First-principles data

At the r²SCAN molecular dynamics level, a recoiling Al atom in AlSb (F-43m) (bonded to 4 Sb, 144-atom cell at 0 K, kicked along [1 1 0.17], 28° from pointing at a bonded neighbour, on a line that passes 0.5 Å from the Al atom 4.3 Å ahead, one trajectory after a recoil of 15.7 eV) shows a final number of aluminum vacancies (V_Al) of 0.00, a final number of antimony vacancies (V_Sb) of 0.00, a number of displaced atoms remaining (interstitial, off-site or antisite) of 2, a number of same-species replacements of 1 and a final displacement of the primary knock-on atom of 4.3 Å.